[r²SCAN on r²SCAN+rVV10 geometries] pristine GaAs(110), surface As atom (bonded to 3 Ga and As; 0.2 Å below the adsorbate-free surface's top heavy atom) beside reacted SF6 (split into F3S (with no bond to the surface) and 3 × F (on Ga)), coverage 0.74 per nm² (remark: other products may be lower): Bader charge of As (ground state) = -0.56 e, Bader charge of As (with the core hole, counting its charge) = -0.66 e
[r²SCAN+rVV10] bare TiN(111), ending in Ti, etch step CH3F(g) → CH3 (on 3 Ti) + F (on 3 Ti) (CH3F breaking its C-F bond), 0.93 nm² cell (remark: its electronic state is in doubt; r2SCAN+rVV10's magnetism here may be an artefact): zero-point correction to the activation barrier (from the adsorbed state) = -0.08 eV, zero-point correction to the adsorption energy before reaction = 0.03 eV, zero-point correction to the reaction energy (from the separated reactants to the product) = -0.07 eV